Simulation summary

rev-vdW-DF2 run on Nb2SnReSe8 in Cm (remark: doubtful: the cell and its end members may not have kept one structure) finished: E_mix (ref. Nb3ReSe8 and Sn3ReSe8, both Cm) = 31.05 meV/atom
rev-vdW-DF2 run on monoclinic niobium tin rhenium selenide (NbSn2ReSe8) in Cm (remark: doubtful: the cell and its end members may not have kept one structure) finished: E_mix (ref. Nb3ReSe8 and Sn3ReSe8, both Cm) = 70.10 meV/atom